DFT results

PW91 predicts that Cd4SSeTe2 (space group Pm) (remark: doubtful: the gap is so narrow that the bands may be inverted) has a harmonic mean of the directional hole effective masses of 0.460 mₑ.